First-principles data

optB88-vdW//r2SCAN+rVV10 gives a full inhibitor layer of butanoic acid (bound by nPrCOOH → C4H7O2* + ½ H2) on clean TiN (100) facet (1.78 nm² slab cell, inhibitor loading 5.6 molecules/nm²) (remark: r2SCAN+rVV10 missed its lab check on layers' densities and losses; its electronic state is in doubt) a mean per-molecule reaction energy (ΔE) of -2.60 eV and an adsorption reaction energy of the weakest-bound molecule in the layer (negative = exothermic) of -2.15 eV. DFT-r2SCAN predicts that Ti at the Σ17 (530)[001] symmetrical tilt grain boundary in body-centred cubic Mo (solute replacing Mo at 3.6 Å from the GB plane, coverage of 1 atom per 0.87 nm²) (remark: this method missed its lab check) has a segregation energy from substitutional solution in bulk molybdenum (negative when the solute is bound) of 0.18 eV.